Calculated properties

HSE06 hybrid DFT gives In3AlP2Sb2 (space group Pm) (remark: doubtful: it includes the strain energy of another functional's geometry) a formation energy of -0.23 eV per atom.

HSE06 hybrid DFT predicts that monoclinic antimony triiodide (SbI3) (space group C2/m, No. 12) has a calculated smallest direct gap of 2.452 eV. When SbI3 (R-3) is measured, the band gap is 2.3 eV.